Within LAK, Sn substituting for Mg in MgMnO3 (R-3) (1 in 8) is found to have a total magnetization of the cell of 2 Bohr magnetons and a maximum local spin moment of 3.415 Bohr magnetons. Within DFT (r2SCAN), an Au-for-Zn substitution in rhombohedral ordered Mg0.5Zn0.5O (R-3m) (-1.5% (0001) biaxial strain ({111} of the parent cubic lattice), 12.5% Au-doped) is found to have a total magnetization of the cell of 1 Bohr magnetons and a maximum local spin moment of 0.495 Bohr magnetons. Within PBE+D3(BJ), a Se-for-I substitution in CdI2-type magnesium iodide (P-3m1) (1/18 substitution) is found to have a total magnetization of the cell of 0.998 Bohr magnetons and a maximum local spin moment of 0.406 Bohr magnetons. Within DFT (LDA), a neutral Zn-site vacancy in orthorhombic ordered Cd0.5Zn0.5O (Pmm2) (+1% biaxial strain in the (100) plane of the ordered structure, 32-atom supercell) (remark: doubtful: the moment doesn't fit the electron count, so bands are partly filled on this k-mesh) is found to have a total magnetization of the cell of 1.724 Bohr magnetons and a maximum local spin moment of 0.238 Bohr magnetons. The neutral N interstitial in tetragonal NiNa5SO2 (P4/mmm) (supercell of 36 atoms) was studied in DFT (PBEsol), where its total magnetization of the cell equals 6.098 Bohr magnetons and its maximum local spin moment equals 1.057 Bohr magnetons. Within r2SCAN+rVV10, the neutral B self-interstitial in hexagonal boron nitride (P-6m2) (supercell of 36 atoms) is found to have a total magnetization of the cell of 1 Bohr magnetons and a maximum local spin moment of 0.278 Bohr magnetons. A neutral Ga-site vacancy in a sheet of ordered In0.5Ga0.5Se (supercell of 48 atoms) was studied in r2SCAN+D3(BJ)-ATM (remark: doubtful), where its total magnetization of the cell equals 1 Bohr magnetons. A Sn-for-Ga substitution in orthorhombic AlGaLi2O4 (C2221) (1/4 substitution) was studied in DFT (PBEsol), where its total magnetization of the cell equals 0.926 Bohr magnetons and its maximum local spin moment equals 0.166 Bohr magnetons. Within PBE+D3(BJ), a neutral Cd-site vacancy (site 1 of 3) in trigonal ZnCd5O6 (P-3m1) (supercell of 36 atoms) (remark: doubtful: the moment doesn't fit the electron count, so bands are partly filled on this k-mesh) is found to have a total magnetization of the cell of 1.804 Bohr magnetons and a maximum local spin moment of 0.222 Bohr magnetons. Within DFT (PBEsol), Ge substituting for P in Na4HgP2 (R-3m) (1 in 8) (remark: doubtful: the moment doesn't fit the electron count, so bands are partly filled on this k-mesh) is found to have a total magnetization of the cell of 0.778 Bohr magnetons and a maximum local spin moment of 0.129 Bohr magnetons. Within DFT (PBEsol), Bi substituting for Zr in Ruddlesden-Popper Ba2ZrO4 (I4/mmm) (1 in 5) is found to have a total magnetization of the cell of 1 Bohr magnetons and a maximum local spin moment of 0.190 Bohr magnetons. N substituting for O (next to 1 V) in TaVO5 (P21/m) (5% N) was studied in DFT (PBE), where its total magnetization of the cell equals 1 Bohr magnetons and its maximum local spin moment equals 0.377 Bohr magnetons. Within DFT (LDA), a Pb-for-In substitution in rhombohedral ordered In0.5Al1.5O3 (R3) (1/4 substitution) is found to have a total magnetization of the cell of 0.959 Bohr magnetons and a maximum local spin moment of 0.429 Bohr magnetons. Within DFT (PBE), the neutral N self-interstitial in monoclinic GeSiN2O (Cc) (supercell of 30 atoms) is found to have a total magnetization of the cell of 1 Bohr magnetons and a maximum local spin moment of 0.326 Bohr magnetons. Within AM05, an O-for-F substitution (site 1 of 3) in orthorhombic Ag2Na3F5 (Immm) (dopant: O, 20%) (remark: doubtful) is found to have a total magnetization of the cell of 0.447 Bohr magnetons and a maximum local spin moment of 0.309 Bohr magnetons. A N-for-O substitution (next to 1 Hf and 1 Ti) in trigonal HfGeTi2O8 (P3) (dopant: N, 12.5%) was studied in LAK, where its total magnetization of the cell equals 1 Bohr magnetons and its maximum local spin moment equals 0.602 Bohr magnetons. Within DFT (PBE), a C-for-N substitution in rhombohedral ordered Ga0.5Al0.5N (R-3m) (dopant: C, 7.14%) is found to have a total magnetization of the cell of 0.938 Bohr magnetons and a maximum local spin moment of 0.139 Bohr magnetons. Within DFT (LDA), a P-for-Si substitution (site 6 of 9) in trigonal ordered Ge0.25Si0.75 (P3m1) (dopant: P, 2.78%) (remark: doubtful: the moment doesn't fit the electron count, so bands are partly filled on this k-mesh) is found to have a total magnetization of the cell of 0.539 Bohr magnetons and a maximum local spin moment of 0.056 Bohr magnetons. A neutral Ge vacancy in GeTiO4 (F-43m) (24-atom cell) was studied in DFT (PBEsol), where its total magnetization of the cell equals 4 Bohr magnetons. Within r2SCAN+rVV10, a neutral Hf vacancy in HfZrO4 (I41/a) (24-atom cell) is found to have a total magnetization of the cell of 4 Bohr magnetons and a maximum local spin moment of 0.745 Bohr magnetons. A neutral As-site vacancy (next to 4 In) in orthorhombic GaIn3P2As2 (Pmm2) (supercell of 32 atoms) was studied in DFT (PBE) (remark: doubtful: the moment doesn't fit the electron count, so bands are partly filled on this k-mesh), where its total magnetization of the cell equals 0.592 Bohr magnetons and its maximum local spin moment equals 0.109 Bohr magnetons. Within DFT (LDA), a C-for-N substitution (next to 4 Al and 2 Sc) in orthorhombic ordered Sc0.6Al0.4N (Immm) (dopant: C, 10%) (remark: doubtful) is found to have a total magnetization of the cell of 0.342 Bohr magnetons and a maximum local spin moment of 0.112 Bohr magnetons. An As-for-Se substitution in B1 calcium selenide (1/16 substitution) was studied in DFT (PBE) (remark: doubtful: the moment doesn't fit the electron count, so bands are partly filled on this k-mesh), where its total magnetization of the cell equals 0.824 Bohr magnetons and its maximum local spin moment equals 0.214 Bohr magnetons. Within DFT (PBE), an I-for-Se substitution (site 1 of 4) in trigonal ordered Hf0.75Zr0.25Se2 (P-3m1) (dopant: I, 4.17%) (remark: doubtful) is found to have a total magnetization of the cell of 0.472 Bohr magnetons and a maximum local spin moment of 0.148 Bohr magnetons. Within DFT (PBE), S substituting for As in wurtzite AlAs (P63mc) (1 in 18) (remark: doubtful) is found to have a total magnetization of the cell of 0.282 Bohr magnetons and a maximum local spin moment of 0.007 Bohr magnetons. A neutral Al-site vacancy (5-fold site) in monoclinic AlBN2 (Cm) (-0.5% biaxial strain in the (001) plane of the ordered structure, 32-atom supercell) was studied in DFT (PBE), where its total magnetization of the cell equals 1 Bohr magnetons. Within RPBE, a neutral Rh-on-Zn antisite defect in zinc rhodium oxide spinel (supercell of 56 atoms) is found to have a total magnetization of the cell of 3.001 Bohr magnetons and a maximum local spin moment of 1.770 Bohr magnetons. Within DFT (PBE), P substituting for O (next to 1 W) in WMoO6 (P4cc) (1 in 24) (remark: doubtful: the moment doesn't fit the electron count, so bands are partly filled on this k-mesh) is found to have a total magnetization of the cell of 1.444 Bohr magnetons and a maximum local spin moment of 0.506 Bohr magnetons. Within DFT (PBE), Fe substituting for Ga in In3GaP4 (Amm2) (1 in 4) (remark: doubtful: the moment doesn't fit the electron count, so bands are partly filled on this k-mesh) is found to have a total magnetization of the cell of 4.218 Bohr magnetons and a maximum local spin moment of 3.246 Bohr magnetons. Ti substituting for Sc (site 2 of 2) in Sc4In3N7 (R-3m) (25% Ti) was studied in PBE+D2 (remark: doubtful), where its total magnetization of the cell equals 0.156 Bohr magnetons and its maximum local spin moment equals 0.076 Bohr magnetons. Within DFT (PBEsol), a Sb-for-Mo substitution in hexagonal ordered W0.5Mo0.5S2 (P-6m2) (doped at 1 in 4, biaxially strained by +2% in the (0001) plane) (remark: doubtful: the moment doesn't fit the electron count, so bands are partly filled on this k-mesh) is found to have a total magnetization of the cell of 0.850 Bohr magnetons and a maximum local spin moment of 0.221 Bohr magnetons. A Sb-for-Cr substitution in tetragonal CrLi2F6 (P42/mnm) (1/4 substitution) was studied in WC, where its total magnetization of the cell equals 7 Bohr magnetons and its maximum local spin moment equals 2.163 Bohr magnetons.